First-principles data

RPBE at r²SCAN's lattice gives C on N's site next to Ge on Al's site in wurtzite AlN (P63mc) (charge 0, Cs symmetry, atom: the defect's C, with 1 Ge and 3 Al as neighbours) an ωE (stiffest axis, all other atoms clamped) of 807 cm⁻¹.
DFT-r2SCAN predicts that an O atom (bonded to 1 In and 3 Zn; 1.90 Å from the defect) at interstitial H (charge +1; as a hydroxyl; nearest metals Zn at 2.4 Å, Zn at 2.5 Å, In at 2.6 Å, Zn at 2.6 Å and Zn at 3.0 Å) in a-InZnO (In:Zn = 2:1) (remark: such values missed their lab check; a learned potential made the glass) has a ¹⁷O quadrupolar coupling constant C_Q of 2.17 MHz and an EFG asymmetry parameter η of 0.82.
ωB97M-V/SMD//B3LYP-D4 predicts that TS-2 of aqueous HF2⁻ attack, with NH4⁺, cleaving the Si–N bond in Si(CH3)(OH)2-NHSiH3, a SiCN cluster model (3 further explicit waters, etchant at 1 mol/L, its parts already together, associative path; at this point: H transfer) has a WBI of the Si–N bond to the leaving group of 0.62, an intrinsic atomic orbital (IAO) charge on the Si center of 1.77 e and an IAO charge on the leaving N of -1.08 e.
PBEsol ΔSCF on r²SCAN+rVV10 geometries predicts that a C atom (in C6H16HfN2; bonded to 3 H and N; C-N 1.44 Å) of reacted Hf(NEtMe)4 (split into C6H16HfN2 (on O and Si) and 2 × C3H8N (on Si)) on dried amorphous SiO2, with strained, exposed Si and 1.4 free OH per nm² (coverage 0.69 per nm²) (remark: not checked against measurements; one small patch, and a learned potential made the glass; the surface is metastable, as it has a lower form; other products may be lower) has a C 1s binding-energy shift relative to gas-phase Hf(NEtMe)4 (C bonded to 3 H and N), averaged over 4 atoms of this kind of 0.48 eV.
HISS + transition-state theory with r²SCAN prefactors predicts that interstitial H in amorphous In-Sn oxide (In:Sn = 9:1) (153-atom sample no. 3) (remark: a learned potential made the glass; the activation energy is too high, to judge by measurements on In-Ga-Zn oxides) has a log10 D (cm²/s) at 100 °C, q = +1 of -18.3, a log10 D (cm²/s) at 200 °C, q = +1 of -14.6, a log10 D (cm²/s) at 300 °C, q = +1 of -12.1 and a log10 D (cm²/s) at 400 °C, q = +1 of -10.4.
RPBE//r²SCAN+rVV10 gives the reaction ZrH3* + F* → Zr vacancy + ZrH3F(g) at a top Zr atom (originally bonded to 6 F; already out on the surface, 6.4 Å from its lattice site) on fluorinated (-111) facet of m-ZrO2 carrying 18.0 F per square nanometre (in a rebuilt form of the surface, 1.33 nm² cell) (remark: not checked against measurements; includes a rearrangement of the surface; the surface has many rebuilt forms, and lower ones may exist; the surface is metastable, as it has a lower form) an E_des(etch product) of 1.35 eV.
G0W0@ωB97X-D3(BJ)//ωB97X-D3(BJ) predicts that gaseous MoO2MeCl (name: chloro(methyl)dioxomolybdenum) (remark: not checked against measurements) has a binding energy of occupied level 7 counted down from the HOMO, degenerate levels counted once of 13.9 eV, a binding energy of occupied level 8 counted down from the HOMO, degenerate levels counted once of 14.3 eV, a binding energy of occupied level 9 counted down from the HOMO, degenerate levels counted once of 14.8 eV, a binding energy of occupied level 10 counted down from the HOMO, degenerate levels counted once of 15.1 eV, a binding energy of occupied level 11 counted down from the HOMO, degenerate levels counted once of 15.2 eV and a binding energy of occupied level 12 counted down from the HOMO, degenerate levels counted once of 15.4 eV.
LAK on r²SCAN geometries gives an O atom (bonded to 1 In and 3 Zn; 3.35 Å from the defect) at an O vacancy with one H 2.1 Å away (charge -1; as H on metal; the missing O was bonded to 2 In and 2 Zn; the metals nearest to the vacant site are In at 1.4 Å, Zn at 2.2 Å, Zn at 2.6 Å, Zn at 2.7 Å and In at 2.7 Å) in amorphous In-Ga-Zn oxide (In:Ga:Zn = 5:1:6) (remark: such values missed their lab check; a learned potential made the glass; the structure isn't a minimum in HSE06; it may ionize in a larger cell; metals trap two of the electrons, and in HSE06 such forms are almost never as stable as charge +1) a ¹⁷O quadrupolar coupling constant C_Q of 1.34 MHz.
PBE0-D3(BJ)/SMD//B3LYP-D4 predicts that Si cluster model SiH(SiH3)(OH)-H undergoing Si-H oxidation by aqueous HO2⁻ (3 further explicit waters, etchant at 1 mol/L, multistep oxidation) (remark: this method missed its lab check) has a Gibbs free energy of the reactant complex relative to the separated reactants at 25 °C of -13.3 kJ mol⁻¹, a ΔG‡(TS1) vs. separated reactants (Si–O formation, 25 °C) of 20.4 kJ mol⁻¹, a Gibbs energy of the addition intermediate at 25 °C measured from the isolated reactants of -2.0 kJ mol⁻¹, a ΔG‡ of TS2 for H transfer with O–H formation, Si–H cleavage and O–O cleavage at 25 °C, measured from the separated reactants of 38.4 kJ mol⁻¹ and a ΔGPC relative to isolated reactants (T = 25 °C) of -440.0 kJ mol⁻¹.
DFT-HSE06 gives a nearest-neighbor V_O–Ti_Hf pair in zircon-type hafnium(IV) silicate (charge -1, spin 1/2, about Cs symmetry, nucleus: Ti with 7 O at 2.11 to 2.27 Å, part of the defect and with the most spin) (remark: transition-metal guests' couplings missed their lab check; the orbital term is left out, and may be large) an axial component of the ⁴⁷Ti hyperfine tensor, (A∥ − a_iso)/2 of 18.6 MHz.
r²SCAN+rVV10 predicts that CH4/GaAs(100)-(2×2), As dimers with one H apiece (coverage 0.78 per nm², intact) has a shortest nonbonded distance from H of the adsorbed species to Ga of the substrate surface of 3.20 Å and a largest-magnitude change in C-H bond length on adsorption (signed) of 0.003 Å.
DFT-HSE06 gives a near-interfacial V_O defect (neighbor substitution: 2 Hf → 2 La) in the all-amorphous HfO2/InGaZnO4 heterostructure (5.7 Å into the amorphous HfO2 from interface 1) (remark: one site in one model) a net spin moment, q = 0 of 0.00 Bohr magnetons.
optB88-vdW on rev-vdW-DF2 geometries predicts that an ordered monolayer of the phosphonic acid C6H7O3P (R-PO(OH)2 → RPO3H* + H*, R = phenyl, H* on a surface anion) on clean rutile SnO2 (110) surface (3.11 molecules per nm², 2 per cell) (remark: this kind of calculation missed its lab check; sensitive to the slab's thickness; such changes were mostly too negative; a proton has passed between the heads, so the equation gives their average form) has a vacuum level shift ΔE_vac on coating, excluding band bending of -1.78 eV.
PBEsol on HSE06 geometries predicts that a nearest-neighbor V_O–F_O pair in hexagonal lanthanum sesquioxide (charge -1, spin 1, on the O site with 6 La at a mean 2.73 Å and the O site with 4 La at a mean 2.39 Å, about Cs symmetry, nucleus: La with 5 O at 2.31 to 2.84 Å and 1 F at 2.95 Å, 3.81 Å from the atom with the most spin, mean of 2 alike) (remark: hardly checked against measurements for such a metal; the orbital term is left out, and may be large; the isotropic part lacks core polarization) has an A_iso(¹³⁹La) of 16.4 MHz and an anisotropic HF constant b of ¹³⁹La (defined by A∥ = a + 2b) of -6.54 MHz.
rev-vdW-DF2 predicts that the reaction Ti(C6H6)2* → Ti(cyclo[CCHCHCHCHCH])(C6H6)* + H* on Si/Ti-terminated Ti5Si3(0001) (remark: the program warned about an electronic state) has a carbon-hydrogen distance in the activated complex (bond being broken) of 1.43 Å, a ν‡ (magnitude of the imaginary frequency, fixed slab) of 814 cm⁻¹, a total net Bader charge of the adsorbed species in the TS geometry of -1.07 e and a zero-point energy correction to the forward activation energy of -0.17 eV.
PBEsol ΔSCF on r²SCAN geometries predicts that a Hf atom (bonded to 6 O at 1.99 to 2.27 Å; 3.4 Å from the defect's centre; 3.5 Å into the monoclinic HfO2(010) from the electrode's outer plane) at La on Hf's site (2.8 Å into the monoclinic HfO2(010) from the electrode's outer plane) in a stack of monoclinic HfO2(010) between TiN(001) electrodes with 3.7 more O per nm² (remark: atoms' shifts narrowly missed their lab check; one small model of the interface; the frozen core made Hf's shifts 21% too large in test molecules) has a Hf 4f core-level shift (CLS) referenced to the same atom in the defect-free cell of -0.33 eV, an initial-state part of the defect-induced Hf 4f BE shift (same atom, with vs. without the defect) of -0.37 eV and a core-hole screening contribution to the Hf 4f shift with respect to the same atom in the absence of the defect of 0.04 eV.
r²SCAN+rVV10 predicts that acetone adsorbed on Si(111), with one H on each top Si atom (coverage 0.87 per nm², intact) (remark: not checked against measurements; at best metastable, as a reacted form is lower in r2SCAN+rVV10) has an E_ads (negative for stable adsorption) of -0.23 eV.
LAK with a full core hole on r²SCAN geometries predicts that an O atom (neighbours Ga at 2.04 Å (which has 5 O), In at 2.14 Å (5 O), In at 2.26 Å (6 O), In at 2.26 Å (5 O); 2.24 Å from the defect) at an O vacancy (charge +2; the missing O was bonded to 3 In and 1 Ga; nearest metals In at 2.3 Å, In at 2.3 Å, Ga at 2.5 Å, In at 2.9 Å and Ga at 3.6 Å) in amorphous In-Ga oxide (In:Ga = 1:2) (1 eV broadening, energy scale calibrated to ZnO's measured peak) (remark: not checked against measurements; a learned potential made the glass; includes a lasting rearrangement of the glass) has an O K-edge XAS peak cross-section (1st of 2 peaks) of 1.49 Mb and a maximum cross-section σ_max of O K-edge absorption peak 2 of 2 of 0.39 Mb.
DFT-r2SCAN gives an O atom (neighbours Ga at 1.83 Å (which has 4 O), Ga at 1.89 Å (5 O), In at 2.14 Å (5 O)) in a-InGaO (In:Ga = 1:5) (defect-free, quenched sample 4) (remark: not checked against measurements; a learned potential made the glass) an O 1s BE shift (initial state only) vs. mean O BE of the defect-free film of -0.08 eV.
ωB97X-D3(BJ) gives the reactant complex of the gas-phase reaction Ru(C2H5)Cp(CO)2 + Si(OH)3(Si(OH)3) → Ru(Si(OH)3)(C2H5)(CO)2 + Si(OH)3(cyclo[CHCHCHCHCH]) (singlet; second reactant: a molecular model of an oxygen vacancy, which is an Si-Si bond; surface modeled: silica) an entropy change from the isolated reactants at 298 K and 1 bar of -191.0 J/(mol K) and a net Hirshfeld charge on the first reactant moiety of 0.08 e.
r²SCAN+rVV10 gives the etch step (*N)2SiF2 + ClF3(g) → (*N)SiF3 + *N(ClF2) (ClF3 breaking the Si-N back bond; once the site has reacted with 1 HF) on non-crystalline Si3N4 with areal densities of 4.3 fluorine atoms/nm² and 4.3 NH groups/nm² (at the Si that starts bonded to F at 1.58, F at 1.58, N at 1.72 and N at 1.74 Å, whose 1.72 Å bond breaks, 1.16 nm² cell) (remark: one patch of a glass that a learned potential made; one site of one small amorphous model; the surface is metastable, as it has a lower form) a Si-F distance at the transition state (a bond that the reaction forms) of 2.50 Å, a N-Cl distance at the transition state (a bond that the reaction forms) of 3.11 Å, a scissile F–Cl bond length in the transition structure of 2.11 Å and a scissile Si–N bond length in the transition structure of 1.74 Å.
G0W0@ωB97X-D3(BJ)//ωB97X-D3(BJ) predicts that gaseous Hf(NH2)3 (name: triamidohafnium) (remark: not checked against measurements) has a binding energy of occupied level 1 counted down from the HOMO, degenerate levels counted once of 5.7 eV, a binding energy of occupied level 2 counted down from the HOMO, degenerate levels counted once of 9.4 eV, a binding energy of occupied level 3 counted down from the HOMO, degenerate levels counted once of 9.7 eV, a binding energy of occupied level 4 counted down from the HOMO, degenerate levels counted once of 12.5 eV, a binding energy of occupied level 5 counted down from the HOMO, degenerate levels counted once of 13.6 eV and a binding energy of occupied level 6 counted down from the HOMO, degenerate levels counted once of 16.0 eV.
DFT-PBEsol predicts that Sc-vacancy-assisted migration of Sc-site Fe in C-type scandium sesquioxide (path: the lowest for long-range travel, charge -3) (remark: a rival form or path lies close; the supercell may bias an open shell's anisotropy; not checked against measurements) has a lowest slope of migration energy vs. tensile biaxial strain in the (001) plane among hop orientations of -40 meV/%, a dE_m/dε for in-plane biaxial strain, (001) plane (ε > 0 in tension, max. over orientations) of 123 meV/%, a min. dE_m/dε over orientations (uniaxial stress ∥ [110], tensile ε > 0) of -59 meV/% and a highest change in migration barrier per unit tensile strain over all orientations, uniaxial stress along [110] of 87 meV/%.
RPBE//rev-vdW-DF2 gives the Si2H6* → SiH3SiH2* + H* step on a NiSi(111) slab with Ni/Si termination and 1.9 Me-amd per nm² already adsorbed (1.54 nm² cell, Me-amd: N,N'-dimethylacetamidinate) (remark: the layer rearranges into a higher form than its reference, and a lower one may exist; the search may have missed a lower arrangement of the layer; getting through the layer probably has a higher barrier) a reverse activation barrier from the separately adsorbed products of 2.10 eV and an ETS − E(gas-phase reactant) of 1.00 eV.